DFT results

Calculations on the reaction Al-O + CH3OH → Al-OCH3 + H-O of one molecule with one Al-O bond in LaAlO3 (amorphous) (at one 1.72 Å bond picked for a low transition state, with the attacked Al bonded to 4 O, and the leaving O to 1 Al and 2 La at angles of 103° and 143° to the bond, at the transition state) with r2SCAN+rVV10 (remark: a learned potential made the glass; other bonds change too; the attacked bond doesn't fully break; a higher saddle may lie on the way) yield a distance from the attacked Al to the leaving O of 1.81 Å, a distance from the attacked Al to the molecule's O of 2.36 Å, a distance from the molecule's O to the transferred H of 1.69 Å and a distance from the leaving O to the transferred H of 1.00 Å.